Within rev-vdW-DF2//r2SCAN+rVV10, H2 adsorbed on a full inhibitor layer of butyltrihydroxysilane (bound by Si(nBu)(OH)3 → SiC4H11O3* + ½ H2; 5.6 per nm²) on clean (100) surface of TiN (surface cell area 1.78 nm²) (remark: r2SCAN+rVV10 missed its lab check on layers' densities and losses) is found to have a molecular adsorption energy, E(surface + molecule) − E(surface) − E(molecule) of -0.05 eV. Within transition-state theory on optB88-vdW//r2SCAN+rVV10, the reaction Ru(tmm)(CO)3 → C7H5O3Ru* + H* (by C-H scission; Ru(tmm)(CO)3 = tricarbonyl(trimethylenemethane)ruthenium) on bare (111) face of copper (0.88 nm² supercell, gas pressure 10 Pa) (remark: r2SCAN+rVV10 missed its lab check on sticking probabilities; a lower, reacted state exists) is found to have an Arrhenius E$_{a}$ of the reaction from the adsorbed state at 250 °C of 0.65 eV, a log10 of the forward rate constant from the adsorbed state (s⁻¹) at 250 °C of 7.6, a log10 of the backward rate constant (s⁻¹) at 250 °C of 9.3 and a log10 of the reactive sticking coefficient at 250 °C of -9.5. Within transition-state theory on optB88-vdW//r2SCAN+rVV10, tetrakis(dimethylamido)hafnium adsorbed on a full inhibitor layer of (dimethylamino)dimethyl(octyl)silane (bound by SiMe2(nOct)(NMe2) → SiC11H26N* + CH3*; 1.3 per nm²), less one molecule per cell, on bare (110) face of tungsten (surface cell area 1.48 nm²) (remark: not checked against measurements; with estimated vibrations) is found to have an Arrhenius activation energy of molecular desorption at 250 °C of 1.21 eV, a common logarithm of k$_{des}$ in s⁻¹ for the molecularly adsorbed species leaving intact at 150 °C of 4.6, a common logarithm of k$_{des}$ in s⁻¹ for the molecularly adsorbed species leaving intact at 250 °C of 7.4 and a common logarithm of k$_{des}$ in s⁻¹ for the molecularly adsorbed species leaving intact at 350 °C of 9.3. Within transition-state theory on optB88-vdW//r2SCAN+rVV10 (no better than guessing on published processes), the initial uptake of bis(ethylbenzene)molybdenum with no inhibitor on TiN(111), with a full layer of O in the places of the next N, and H on one O in three versus amorphous SiO2 with 4.1 OH per nm² (precursor at 10 Pa) (remark: r2SCAN+rVV10 missed its lab check on sticking probabilities; first steps on ideal surfaces, not a film's selectivity; one patch of a glass that a learned potential made; the limits are for a further step that takes 1 s or no time; the slab has a lower form; this approach missed its lab check on selectivity; uptake on SiO2 is rough) is found to have a lower bound on log₁₀(r_TiN,ox/r_SiO$_{2}$) for oxidized TiN at 150 °C of -10.6, a lower bound on log₁₀(r_TiN,ox/r_SiO$_{2}$) for oxidized TiN at 250 °C of -7.6, a lower bound on log₁₀(r_TiN,ox/r_SiO$_{2}$) for oxidized TiN at 350 °C of -6.2, an upper end of the estimated range of log10 of the oxidized TiN to SiO$_{2}$ uptake rate ratio at 150 °C of 3.2, an upper end of the estimated range of log10 of the oxidized TiN to SiO$_{2}$ uptake rate ratio at 250 °C of -3.3 and an upper end of the estimated range of log10 of the oxidized TiN to SiO$_{2}$ uptake rate ratio at 350 °C of -0.4. Within transition-state theory on optB88-vdW//r2SCAN+rVV10, RuO4 adsorbed on a full inhibitor layer of butanoic acid (bound by nPrCOOH → C4H7O2* + ½ H2; 6.3 per nm²) on bare (0001) face of ruthenium (1.57 nm² supercell, gas pressure 10 Pa) (remark: not checked against measurements; it binds more strongly between the inhibitors; the adsorbed precursor is ionized, so this holds only at about one per cell; with estimated vibrations) is found to have a log10 of the equilibrium fractional coverage of the molecular (non-dissociated) precursor state at 250 °C, ignoring its reactions of -3.9. The reaction Hf(NMe2)4 → HfC8H24N4(H)* (in which the surface's O-H bond parts, with what it took from the surface in brackets; Hf(NMe2)4 = tetrakis(dimethylamido)hafnium) at a full inhibitor layer of 1-octanethiol (bound by OctSH + OH* → C8H17S* + H2O; 4.2 per nm²) on amorphous HfO2 with 6.7 OH per nm² (1.19 nm² cell) was studied in rev-vdW-DF2//r2SCAN+rVV10 (remark: not checked against measurements; from a constrained structure, not a true saddle; one patch of a glass that a learned potential made), where its TS energy relative to separated reactants equals 3.56 eV and its reaction barrier from the adsorbed state equals 4.14 eV. HfCl4 adsorbed on a full inhibitor layer of phenol (bound by phenol + OH* → C6H5O* + H2O; 4.1 per nm²) on a-SiO$_{2}$ with an OH site density of 4.1 sites/nm² (surface cell area 1.45 nm²) was studied in transition-state theory on rev-vdW-DF2//r2SCAN+rVV10 (remark: not checked against measurements; one patch of a glass that a learned potential made; the slab has a lower form; with estimated vibrations), where its common logarithm of k$_{des}$ in s⁻¹ for the molecularly adsorbed species leaving intact at 150 °C equals 12.3. The reaction Ru(EtCp)* + H2 → RuH* + EtCpH on amorphous Si3N4 with 4.3 NH2 and 4.3 NH per nm², carrying the product of N-H* + Ru(EtCp)(NC4H4) → N-Ru(EtCp)* + pyrrole (surface cell area 1.16 nm²) was studied in HSE06-D3(BJ)//r2SCAN+rVV10 (remark: not checked against measurements; a lower path may exist; its edge-sharing tetrahedra may be unusually reactive; one patch of a glass that a learned potential made; the precursor's own reaction is doubtful; the saddle covers only part of the step; the slab has a lower form), where its reaction barrier from the adsorbed state equals 0.90 eV and its TS energy relative to separated reactants equals 0.77 eV. Within transition-state theory on HSE06-D3(BJ)//r2SCAN+rVV10, the reaction HfCp(NMe2)3 → Hf(C5H5)(NMe2)2* + NMe2* (HfCp(NMe2)3 = (cyclopentadienyl)tris(dimethylamido)hafnium) on hydroxylated (0001) surface of wurtzite ZnO with 5.6 bridging OH groups per nm² (1.08 nm² supercell, gas pressure 10 Pa) (remark: r2SCAN+rVV10 missed its lab check on sticking probabilities; a lower, reacted state exists; includes a rearrangement of the surface; the adsorbed molecule has a nearly broken bond; the polar slab has an unscreened field; the saddle may be that of another motion; with estimated vibrations) is found to have a log10 of the forward rate constant from the adsorbed state (s⁻¹) at 250 °C of 5.5. Within optB88-vdW//r2SCAN+rVV10, the reaction MoCl5 → MoCl4* + Cl* at a full inhibitor layer of octylphosphonic acid (bound by OctPO3H2 → OctPO3H2*; 4.5 per nm²) on amorphous Al2O3 with 7.2 OH per nm² (1.11 nm² cell) (remark: not checked against measurements; from a constrained structure, not a true saddle; one patch of a glass that a learned potential made; the reference layer relaxed to a lower form; the slab has a lower form) is found to have a TS energy relative to separated reactants of 4.32 eV, a reaction barrier from the adsorbed state of 5.05 eV and an increase in TS energy caused by the inhibitor, relative to the uninhibited surface, each at its best site of 5.90 eV. The reaction Hf(NMe2)4 → Hf(NMe2)3* + NMe2* (Hf(NMe2)4 = tetrakis(dimethylamido)hafnium) at a full inhibitor layer of 3-hexyne (bound by hexyne → C6H9* + ½ H2; 3.2 per nm²), less one molecule per cell, on bare cubic TaN(100), distorted (1.54 nm² supercell, gas pressure 10 Pa) was studied in transition-state theory on optB88-vdW//r2SCAN+rVV10 (remark: not checked against measurements; from a constrained structure, not a true saddle; its electronic state is in doubt; the ideal slab's distortion is peculiar to this cell; with estimated vibrations), where its log10 of the forward rate constant from the adsorbed state (s⁻¹) at 250 °C equals -6.4.